1. one adsorbed Cu atom at an A-type step (square microfacet) of Cu(111) with an alternating Cu–Ni step edge: transition-state theory on r²SCAN+rVV10 (remark: this method missed its lab check on barriers; the added element's arrangement is assumed) rate per path of hopping along the step's foot (25 °C) 370000 s⁻¹, rate per path of hopping along the step's foot (100 °C) 9.6e+06 s⁻¹, rate per path of hopping along the step's foot (250 °C) 4e+08 s⁻¹, rate per path of hopping along the step's foot (400 °C) 3.1e+09 s⁻¹